{"formula": "La-Y-In compound LaYIn₆", "sg": "P4/mmm", "case": "point defect Tl_In (next to 8 In, 2 La and 2 Y), 1-in-24 replacement", "xc": "hybrid DFT (HSE06)", "DOS near E_F (about ±0.4 eV) [states/eV per atom]": 0.390}
{"formula": "Ru-Ni-Cu-Al compound RuNiCu₉Al", "sg": "P3m1", "case": "neutral point defect V_Cu (next to 3 Al, 10 Cu and 1 Ru), 36-atom simulation cell", "xc": "SG4", "DOS near E_F (about ±0.4 eV) [states/eV per atom]": 0.680}
{"formula": "Mg-Pt-Al compound Mg₅Pt₆Al", "sg": "Immm", "xc": "DFT (PBEsol)", "DOS near E_F (about ±0.4 eV) [states/eV per atom]": 0.227}
{"formula": "Hf-Ta-Ni compound HfTaNi₆", "sg": "P6̄m2", "xc": "optB86b-vdW", "DOS near E_F (about ±0.4 eV) [states/eV per atom]": 0.467}
{"formula": "Ni₂Pd₂TiHf₂Sb₄", "sg": "P1", "case": "point defect Cu_Ni (site 1 of 2), 1-in-6 replacement", "xc": "hybrid DFT (HSE06)", "DOS near E_F (about ±0.4 eV) [states/eV per atom]": 0.274}
{"formula": "LaMn4Al8", "sg": "C2/m", "case": "Zn substituting for Al (10-fold site), 1 in 16", "xc": "DFT (PBEsol)", "remark": "not the ground state", "DOS near E_F (about ±0.4 eV) [states/eV per atom]": 0.770, "spin polarization near E_F [%]": -7.33, "net spin magnetisation per cell [μ_B]": 16.42, "largest local magnetic moment (spin contribution) [μ_B]": 2.147}
{"formula": "TaNb7N5", "sg": "Amm2", "case": "neutral N vacancy (next to 6 Nb), 26-atom cell", "xc": "r2SCAN+SOC", "DOS near E_F (about ±0.4 eV) [states/eV per atom]": 0.583}
{"formula": "Pd-Au-In compound Pd₃Au₂In₂", "sg": "R3̄m", "case": "point defect Zn_Au, 1-in-8 replacement", "xc": "DFT (PBEsol)", "DOS near E_F (about ±0.4 eV) [states/eV per atom]": 0.347}
{"formula": "U₃As₄ (uranium arsenide)", "sg": "I4̄3d", "case": "point defect Hf_U, 1-in-12 replacement", "xc": "hybrid DFT (HSE06)", "remark": "doubtful: the cells may be in different spin or electronic states, so their differences needn't come from the stated change", "DOS near E_F (about ±0.4 eV) [states/eV per atom]": 0.197, "spin polarization near E_F [%]": 80.40, "largest local magnetic moment (spin contribution) [μ_B]": 2.001}
{"formula": "Ba₂Au₃SnSb₄ (barium gold tin antimonide)", "sg": "C222", "xc": "hybrid DFT (HSE06)", "DOS near E_F (about ±0.4 eV) [states/eV per atom]": 0.248}
{"formula": "β-MoGe2", "sg": "I4/mmm", "case": "Sr substituting for Mo, 1 in 9", "xc": "BEEF-vdW", "DOS near E_F (about ±0.4 eV) [states/eV per atom]": 0.322}
{"formula": "Zr-Cr-Al compound Zr₃Cr₈Al", "sg": "P3m1", "xc": "hybrid DFT (HSE06)", "DOS near E_F (about ±0.4 eV) [states/eV per atom]": 0.717}
{"formula": "Mo-Cu-Al compound MoCuAl₁₀", "sg": "P1̄", "case": "neutral point defect Mo_Al (next to 9 Al and 3 Mo), 36-atom simulation cell", "xc": "DFT (r2SCAN)", "DOS near E_F (about ±0.4 eV) [states/eV per atom]": 0.481}
{"formula": "La₅InTe₄ (lanthanum indium telluride)", "sg": "I4/m", "xc": "DFT (PBEsol)", "DOS near E_F (about ±0.4 eV) [states/eV per atom]": 0.563}
{"formula": "Hf₃Ni₄Si₂ (hafnium nickel silicide)", "sg": "P31m", "xc": "DFT (r2SCAN)", "DOS near E_F (about ±0.4 eV) [states/eV per atom]": 0.700}
{"formula": "PdNi₂Ge₄ (palladium nickel germanide)", "sg": "R3̄m", "case": "neutral point defect V_Ge (10-fold site), 28-atom simulation cell", "xc": "N12", "DOS near E_F (about ±0.4 eV) [states/eV per atom]": 0.371}
{"formula": "La2CuO4", "sg": "Cmce", "case": "Cl substituting for O (6-fold site), 1 in 16", "xc": "vdW-DF2", "DOS near E_F (about ±0.4 eV) [states/eV per atom]": 0.137}
{"formula": "Ti-Ta-Sn compound TiTaSn₄", "sg": "I4/mcm", "xc": "DFT (r2SCAN)", "DOS near E_F (about ±0.4 eV) [states/eV per atom]": 0.566}
{"formula": "Mg-La-Sn compound MgLaSn₂", "sg": "I4̄2m", "xc": "MGGAC", "DOS near E_F (about ±0.4 eV) [states/eV per atom]": 0.238}
{"formula": "Sr-Pt-In compound SrPt₄In", "sg": "F4̄3m", "case": "point defect Al_In, 1-in-4 replacement", "xc": "hybrid DFT (HSE06)", "DOS near E_F (about ±0.4 eV) [states/eV per atom]": 0.314}
{"formula": "Ge₇Si₂C₃", "sg": "Cm", "xc": "GFN1-xTB (tight binding)", "DOS near E_F (about ±0.4 eV) [states/eV per atom]": 0.069}
{"formula": "InB₄Sb₅", "sg": "Cm", "case": "neutral point defect V_Sb (next to 3 B), 30-atom simulation cell", "xc": "DFT (r2SCAN)", "DOS near E_F (about ±0.4 eV) [states/eV per atom]": 0.142}
{"formula": "Mn3FeP2", "sg": "Pmc21", "case": "neutral Fe-on-P antisite (site 2 of 2), 24-atom cell", "xc": "DFT (PBEsol)", "DOS near E_F (about ±0.4 eV) [states/eV per atom]": 0.897, "spin polarization near E_F [%]": -1.58, "net spin magnetisation per cell [μ_B]": 1.297, "largest local magnetic moment (spin contribution) [μ_B]": 2.343}
{"formula": "La-Ag-Zn compound LaAg₄Zn", "sg": "F4̄3m", "xc": "DFT (r2SCAN)", "DOS near E_F (about ±0.4 eV) [states/eV per atom]": 0.440}